Calculated properties

| Crystal | Symmetry | System | expt. | Functional | Computed maximum bandgap in the neighbourhood of the Fermi energy [eV] | Computed HOMO-LUMO gap [eV] |
|---|---|---|---|---|---|---|
| triclinic InHS | P-1 | - | - | HSE06+D3(BJ) | 2.230 | 2.230 |
| orthorhombic RbBaBr3 | Pmmn | Sr_Rb center, 1/6 substitution | - | r2SCAN+rVV10 | 3.892 | 0.440 |
| tetragonal SrAl2Te4 | P4/nbm | Mg_Al center (site 2 of 2), 1/8 substitution | - | PBEsol | 1.522 | 0.000 |
| cubic Fr2AgInCl6 | Fm-3m | - | - | HSE06 | 2.612 | 2.612 |
| GaAlAs2 | Pm | - | - | MS-B86bl | 1.492 | 1.492 |
| monoclinic ordered Hf0.5Ti0.5GeO4 | Cm | Ti_Ge^{0} center (site 2 of 2), calculated in a cell of 36 atoms | - | r2SCAN+rVV10 | 3.202 | 3.202 |
| orthorhombic AgHS | Aem2 | Se_S center, 1/8 substitution | - | LDA | 1.627 | 1.627 |
| Li2TiF6 | P42/mnm | - | - | evGW@r2SCAN | 11.41 | 11.41 |
| tetragonal tin monosulfide (SnS) | P4/m | Sb_S center (site 1 of 2), 1/16 substitution | undoped SnS (Pnma): band gap = 1.1 eV | rev-vdW-DF2 | 0.289 | 0.000 |
| tetragonal ordered Mg0.5Zn0.5SiP2 | I-4 | Se_P center, 1/16 substitution | - | HSE06 | 1.832 | 0.000 |
| hexagonal W2MoSe2Te4 | P-6m2 | - | - | r2SCAN0 | 0.797 | 0.797 |
| monoclinic Mg2CuInSe4 | Cm | - | - | HSE06 | 1.026 | 1.026 |